Compound	Symmetry	System	Method	Computed energy gap [eV]
CaVAs2O8 (1 0 0)	C2/m	12.0 Å film	HSEsol	0.00